Calculations on In<sub>4</sub>Sb<sub>2</sub>Se<sub>9</sub> (Cm) with r2SCAN+D3(BJ) yield a crystallographic density D<sub>x</sub> of 5.999 g/cm³, a mean nearest-neighbor separation of 2.708 angstrom, an a-axis lattice constant of 19.15 angstrom, a lattice parameter b of 3.993 angstrom, a c-axis lattice parameter of 13.23 angstrom and a lattice angle β of the conventional cell of 129.3 degrees.